## amorphous GaZnO_x (Ga/Zn = 1/1), Ga atom (neighbours O at 1.83, 1.84, 1.87 and 1.93 Å; nearest metal Zn at 3.07 Å; 4.59 Å from the defect) at an O vacancy (charge +1; the missing O was bonded to 2 Ga and 1 Zn; nearest metals Ga at 1.7 Å, Ga at 2.9 Å, Zn at 3.0 Å, Ga at 3.0 Å and Ga at 3.7 Å)
HSE06 on r²SCAN geometries results
remark: not checked against measurements; a learned potential made the glass; this method's Ga and In couplings were 30 to 70% too small in two measured radicals; the isotropic part lacks core polarization; this form is never the stable one in HSE06
isotropic ⁶⁹Ga hyperfine coupling: 80.8 MHz
principal ⁶⁹Ga hyperfine value (smallest in size): 78.2 MHz
principal ⁶⁹Ga hyperfine value (middle in size): 78.8 MHz
principal ⁶⁹Ga hyperfine value (largest in size): 85.3 MHz

## dissociative electron attachment to gas-phase ZrO yielding O⁻ and Zr
B2GP-PLYP-D3(BJ)//ωB97X-D3(BJ) results
remark: not checked against measurements; a ground state's spin is unsure; an atom's spin-orbit lowering may be too small
thermochemical threshold energy at 0 K: 6.47 eV

## Mo(CO)₂ on tetragonal MoSi₂(112) with Si termination
rev-vdW-DF2 results
shortest bond from adsorbate Mo to surface Si: 2.49 Å
shortest bond from adsorbate Mo to surface Mo: 3.28 Å
Mo-C bond length within the adsorbate: 2.02 Å
C-O bond length within the adsorbate: 1.16 Å

## hexagonal tantalum nitride (TaN) [P-6m2], freestanding 1.14-nm-diameter nanowire oriented along the [2-1-10] direction, 28 atoms per repeat, as Ta14N14
r2SCAN meta-GGA results
share of the bulk's bonds lost in the ideal cut (bonds of up to 2.67 Å): 19 %
share of undercoordinated atoms in the ideal cut: 50 %

## gaseous cyclo[C(CH3)CH2CH2CH2CH], 10 Pa in 100 Pa of N2
unimolecular rate theory on CCSD(T)//PBE0-D3(BJ) results
remark: the same calculation in ωB97M-V missed its lab check on main-group rates; faster routes may be missing
log10 of the total one-step unimolecular decomposition rate in s⁻¹ (100 °C): -22.2
log10 of the total one-step unimolecular decomposition rate in s⁻¹ (200 °C): -14.8
log10 of the total one-step unimolecular decomposition rate in s⁻¹ (300 °C): -9.9
log10 of the total one-step unimolecular decomposition rate in s⁻¹ (400 °C): -6.5
temperature at which the total one-step unimolecular decomposition rate reaches 0.01 s⁻¹: 605 °C

## gaseous P(CF3), name: (trifluoromethyl)phosphorus
B2GP-PLYP-D3(BJ)//ωB97X-D3(BJ) results
remark: the singlet is spin-contaminated, so the true gap is probably about twice this
electronic energy of the singlet relative to the triplet: 0.37 eV

## interstitial O near the interface of SiO2 on Si3N4, 2.9 Å into the amorphous Si3N4 from interface 1, bonded to 2 Si at charge +1, bonded to 2 Si at charge -2, Fermi level at the VBM of amorphous Si3N4, against O2 molecules
HISS results
remark: one site in one model; not checked against measurements
formation energy (charge -2): 3.49 eV

## baddeleyite (zirconium dioxide), Ge incorporated on the Zr sublattice next to the O vacancy, charge 0, on the O site with 3 Zr at 2.05 to 2.16 Å, atom: Zr with 6 O at 2.02 to 2.17 Å, 2.2 Å from the defect
r²SCAN ΔSCF results
remark: such values missed their lab check, which had only other elements
core-level Zr 3d binding-energy shift (relative to the perfect crystal): 0.22 eV
initial-state part of the Zr 3d shift (relative to the perfect crystal): 0.27 eV
final-state (screening) part of the Zr 3d shift (relative to the perfect crystal): -0.05 eV

## Si adatom on the Si termination of C49-TiSi<sub>2</sub>(021), ideal cut
PBEsol + transition-state theory with r²SCAN vibrations results
remark: the same calculation in r2SCAN missed its lab check on pure metals' adatoms; another, rearranged cut of this plane is lower; this ideal face wouldn't be stable in equilibrium
log10 of the defect's own diffusion coefficient in cm²/s at 300 °C (along [100]): -4.3

## Co_Se defect in a free-standing 2H-MoSe<sub>2</sub> monolayer
HSE06 hybrid DFT results
remark: a hybrid suits the metal reservoir poorly; a lower bound, as the guest's own compounds aren't counted; not checked against measurements
formation energy when neutral (Mo-rich, with Co from hcp Co): 2.03 eV
formation energy when neutral (Se-rich, with Co from hcp Co): 3.18 eV

## 1H-NbS<sub>2</sub> monolayer, free-standing, with one top-side S point vacancy and one Al atom, where it lands from above
rev-vdW-DF2 results
Bader charge of Al: 1.07 e
Hirshfeld moment of Al: 0.00 μB
net spin moment: 0 μB
shortest Al-S distance: 2.29 Å
shortest Al-Nb distance: 2.71 Å

## amorphous InGaZnO4 of low density (5.24 g/cm³), O atom (neighbours Zn at 1.93 Å (which has 3 O), Zn at 1.97 Å (4 O), In at 2.11 Å (5 O), Zn at 2.26 Å (4 O); 3.2 Å from the defect) at interstitial H (charge -1; as H on metal; nearest metals Zn at 1.7 Å, Zn at 1.8 Å, In at 3.1 Å, In at 3.4 Å and Zn at 3.7 Å)
r²SCAN ΔSCF results
remark: not checked against measurements; a learned potential made the glass; the structure isn't a minimum in HSE06; usually not the lowest form at this charge; includes a lasting rearrangement of the glass; without the cell's charged background, about 0.2 eV higher per unit of positive charge
core-level O 1s binding-energy shift (relative to its element's mean in the defect-free film): -0.28 eV